Computed values

monoclinic Co3Sn5Ge (C2/m), (10-1) surface | r2SCAN | vacuum work function: 4.43 eV
D019 Zr3Al, (30-31) surface | r2SCAN | vacuum work function: 3.64 eV
orthorhombic Mn6Co5Ga (Cmmm), (100) surface | r2SCAN | vacuum work function: 4.36 eV
tetragonal Ta8Ir (I4/mmm), (211) surface | r2SCAN | vacuum work function: 4.13 eV
monoclinic HfZr5C5 (C2/m), (101) surface | r2SCAN | vacuum work function: 3.52 eV
rhombohedral Bi3In3Se8 (R-3m), (0001) surface | r2SCAN+rVV10 | vacuum work function: 4.92 eV
PrTh (R-3m), (01-12) surface | r2SCAN | vacuum work function: 3.20 eV
NbPt3 (P21/m), (201) surface | r2SCAN | vacuum work function: 5.02 eV